Crystal  System  Method  Remark  Si 2p3/2 binding energy shift with respect to Si bound to one N and 3 C in gaseous (dimethylamino)trimethylsilane [eV]
dried amorphous SiO2, with strained, exposed Si and 1.4 free OH per nm²  Si atom (bonded to 3 C and N) of intact adsorbed SiMe3(NMe2), coverage 0.69 per nm²  PBEsol ΔSCF on r2SCAN+rVV10 geometries  not checked against measurements; one small patch, and a learned potential made the glass; the surface is metastable, as it has a lower form  1.17